Computed values

| Compound | System | Method | Remark | Result |
|---|---|---|---|---|
| hydroxylated monoclinic HfO<sub>2</sub>(001) slab carrying 7.6 bridging OH groups per square nanometer | band of the O-H stretch of OH bonded to two Hf and Mo (one mode per cell) at the reacting site before the step O-H* + O-MoO2Cl* → (O)2MoO2* + HCl (earlier: MoO2Cl2 binds at O-H and loses Cl as HCl), slab model with a cell area of 1.1 nm² | rev-vdW-DF2 | - | average interatomic distance in the bonds that stretch 0.976 Å |
| bare AlN(10-10) surface | reaction N2H4(g) → NH2* + NH2* (dissociative adsorption; NH2 goes to the Al atom and NH2 to the N atom) at two bonded surface atoms (bare Al and bare N), 1.23 nm² simulation cell | RPBE//r2SCAN+rVV10 | r2SCAN+rVV10 missed its lab check on barriers; a lower path may exist; a spin crossing wasn't calculated; one fragment hasn't reached its own site | ΔE‡ (from the adsorbed state) 1.13 eV; TS energy vs. separated reactants -0.66 eV |